DFT results

| compound | space group | system | method | remark | largest spin moment on one atom [μB] |
|---|---|---|---|---|---|
| cubic CaSiO3 perovskite | Pm-3m | W substituting for Si, 1 in 8 | r2SCAN+rVV10 | doubtful: differences from other cells or methods may come from unequal k-meshes, smearings or other settings | 0.989 |
| Hf2WTiO8 | Imm2 | - | DFT (r2SCAN) | - | 0.843 |
| ZrNb2MoS8 | P3m1 | - | HISS | - | 0.652 |
| RbKMnF6 | F-43m | (110) facet, 11.8 Å thick film | hybrid DFT (HSE06) | - | 2.658 |
| K2AuCoO4 | Pm | - | WC | - | 1.509 |
| Na2MnZrSe4 | P2/m | - | BEEF-vdW | not the ground state | 4.322 |
| Han purple (BaCuSi2O6) | I4/mmm | - | DFT (r2SCAN) | - | 0.680 |
| ScRuPb2O6 | P21/c | - | HSEsol | not the ground state | 1.756 |
| Sn3Si4Ge7 | R3 | neutral V_Si (site 1 of 2), periodic cell with 28 atoms | r2SCANh | - | 0.234 |
| GdVO4 | I41/a | (001) facet, 11.3 Å thick film | hybrid DFT (HSE06) | - | 6.845 |
| AgCoF4 | Cmmm | (010) surface, 3.6 Å film | hybrid DFT (HSE06) | not the ground state | 3.293 |
| TiMn2O6 | P-31m | (10-10) surface, 4.1 Å film | DFT (PBEsol) | not the ground state | 1.626 |
| VMo2NbSe8 | P-6m2 | P_Se (site 4 of 4), 1 out of 24 | DFT (r2SCAN) | - | 1.131 |
| NaCaCrH6 | F-43m | - | mBJ | - | 2.812 |
| BaV2CoO8 | P-3 | - | hybrid DFT (HSE06) | - | 1.126 |
| Fr2MgH4 | I4/mmm | neutral H_i, periodic cell with 35 atoms | r2SCAN+D3(BJ)-ATM | doubtful: differences from other cells or methods may come from unequal k-meshes, smearings or other settings | 0.741 |